First-principles data

According to SevenNet-0+D3(BJ) (machine-learned potential), Hf₂ZrTiO₈ (P2/m, monoclinic) has a volume of 12.2 Å³/atom.
At the PBE level, TiVSi₂ (R3̄m, rhombohedral) shows a volume of 15.6 Å³/atom.